SnSi2CGe2 in P3m1 was studied in r2SCAN, where its mean density of states in a window of roughly ±0.2 eV centred on EF equals 0.260 states/eV per atom.

Within RPBE, trigonal GaAlNAs in P3m1 is found to have a mean density of states in a window of roughly ±0.2 eV centred on EF of 0.100 states/eV per atom.